TiReSi (P-62m, No. 189)
functional: r²SCAN
volume: 14.3 Å³/atom

CrSeCl (Pmmn, No. 59)
functional: r2SCAN+rVV10
remark: the magnetic order is undecided
net moment: 1.00 μB/atom

LiTe₂Cl₃ (C2/m, No. 12)
functional: r2SCAN+D4
volume: 29.2 Å³/atom

Ca₂Pd₃Ga (R-3m, No. 166)
functional: r²SCAN
net moment: 0.00 μB/atom

perovskite rubidium calcium hydride
functional: HSE
computed least direct gap: 4.46 eV

Ti₅Tc₂C₄ (I4/mmm, No. 139)
functional: r²SCAN
net moment: 0.00 μB/atom

NaLiBe₂F₆ (C2/c, No. 15)
functional: r2SCAN+rVV10
lowest optical vibration at Γ: 96 cm⁻¹
highest vibration at Γ, with the longitudinal shift: 1068 cm⁻¹

RbYO₂ (P6₃/mmc, No. 194)
functional: r2SCAN+rVV10
volume: 16.8 Å³/atom

AgSb₂S₃Br (P2₁/m, No. 11)
functional: r²SCAN
density: 4.73 g/cm³
energy above competing phases: 58 meV/atom
cohesive energy: 2.90 eV/atom

PbIn₂S₄ (Pnma, No. 62)
functional: r2SCAN+rVV10
energy of formation: -0.77 eV/atom

LuPt₂Te₆ (P-3m1, No. 164)
functional: r²SCAN
energy of formation: -0.70 eV/atom

K₂LiNbO₄ (Pca2₁, No. 29)
functional: r²SCAN
net moment: 0.00 μB/atom

SrInSn₂ (P4/mmm, No. 123)
functional: r²SCAN
share of sunlight that a flat surface absorbs: 20 %
plasmonic quality −ε1/ε2 at 633 nm: 1.11
reflectance at 633 nm: 76 %
transmittance of daylight through a film 10 nm thick: 22 %

SbB3O6 (C2)
functional: a calculation of effective masses (r2SCAN on HSE06's structure, without spin-orbit coupling)
hole mass in the lightest direction: 1.49 mₑ
hole mass in the heaviest direction: 27.91 mₑ
holes' distance to the next band at their edge: 1.15 eV
electrons' least distance to the next band, among the states near their edge: 1.65 eV
holes' least distance to the next band, among the states near their edge: 0.82 eV

olivine LiMgAsO₄
functional: HSE
computed least direct gap: 5.85 eV
density: 3.72 g/cm³
energy above competing phases: 7 meV/atom

silver perrhenate (Cmcm, No. 63), element: O
functional: r²SCAN
mean screening shift of O 1s: 1.23 eV

alpha-yttrium dicarbide
functional: r²SCAN
net moment: 0.00 μB/atom

yttrium palladium borocarbide (I4/mmm, No. 139)
functional: GGA-PBE
density: 7.24 g/cm³
energy above competing phases: 69 meV/atom
cohesive energy: 5.83 eV/atom
states at Fermi level: 0.50 per eV per atom

TaRh₂Ir (P4/mmm, No. 123)
functional: r²SCAN
energy of formation: -0.69 eV/atom

PtSbAs (P2₁3, No. 198)
functional: r²SCAN
density: 10.61 g/cm³
energy above competing phases: 19 meV/atom
cohesive energy: 4.24 eV/atom

LiMgInSn (P4mm)
functional: GGA-PBEsol
density: 5.13 g/cm³
states at Fermi level: 0.34 per eV per atom

RbAgTe (Pnma, No. 62)
functional: HSE06+D3
energy of formation: -0.74 eV/atom

sodium zinc orthosilicate (Pc, No. 7)
functional: r2SCAN+rVV10
net moment: 0.00 μB/atom

TlCuSe (P4/nmm)
functional: r²SCAN
net moment: 0.00 μB/atom